DFT results

At the r²SCAN+rVV10 level, a Mo atom (in Cl4Mo; bonded to 4 Cl, and to 3 Ni of the surface) of the adsorbed product of the step MoCl5 → MoCl4* + Cl* on adsorbate-free Ni (111) facet (coverage 1.20 × 10¹⁴ cm⁻²) (remark: the product may have lower forms) shows a distance from Mo to its nearest bonded Cl neighbour of 2.43 Å, a maximum Mo–Cl bond length of 2.46 Å, a min. Mo-Ni bond length (to surface) of 2.27 Å, a maximum bond length r_max(Mo–Ni_surf) of 2.78 Å and a height relative to the topmost heavy atom of the surface before adsorption of 2.0 Å.